Calculated properties

| Compound | Case | Functional | Remark | Result |
|---|---|---|---|---|
| N_O defect near the interface between amorphous Al2O3 and the amorphous InGaZn4O7 beneath it | z = 2.2 Å into amorphous InGaZn4O7, with z = 0 at interface 1 | TASK | one site in one model; a metastable level in HSE06; the glass itself may hold the carrier; includes a wider rearrangement of the stack; the same calculation in HSE06 missed its lab check | thermodynamic transition level ε(+3/+2) relative to the valence band maximum of amorphous InGaZn4O7 0.87 eV; thermodynamic transition level ε(+2/+1) relative to the valence band maximum of amorphous InGaZn4O7 0.22 eV |
| N_O defect near the interface between amorphous HfO2 and the amorphous InGaZn4O7 beneath it | mixed Ga/Zn coordination (1 Ga, 3 Zn), 2.9 Å inside a-InGaZn4O7 from interface 2 | HISS | one site in one model; the glass itself may hold the carrier; includes a wider rearrangement of the stack; not converged with the cell's size; its depth differs with its charge; the same calculation in HSE06 missed its lab check | thermodynamic transition level ε(+4/+3) relative to the valence band maximum of amorphous InGaZn4O7 2.54 eV; thermodynamic transition level ε(+3/-1) relative to the valence band maximum of amorphous InGaZn4O7 2.69 eV |